Simulation summary

We ran HSE06 hybrid DFT on La2Ni3 (space group Cmce) (r2SCAN structure, axes a < c < b) and found that its Sharvin conductance per unit area through the (001) plane is 0.432 ×10¹⁵ S/m², its Sharvin conductance per unit area through the (100) plane is 0.366 ×10¹⁵ S/m², its Sharvin conductance per unit area through the (010) plane is 0.384 ×10¹⁵ S/m², its Sharvin conductance per unit area through the (110) plane is 0.376 ×10¹⁵ S/m², its Sharvin conductance per unit area through the (101) plane is 0.386 ×10¹⁵ S/m² and its Sharvin conductance per unit area through the (011) plane is 0.425 ×10¹⁵ S/m². We ran HSE06 hybrid DFT on Y3Ni6Ga2 (space group Im-3m, #229) (r2SCAN structure) and found that its Sharvin conductance per unit area through the (001) plane is 0.300 ×10¹⁵ S/m², its Sharvin conductance per unit area through the (110) plane is 0.307 ×10¹⁵ S/m² and its Sharvin conductance per unit area through the (111) plane is 0.311 ×10¹⁵ S/m².